Calculated properties

AlIn4PAs4 in Cm, #8, +2% biaxial strain in the (001) plane; PBEsol; atomic volume: 27.0 A^3/atom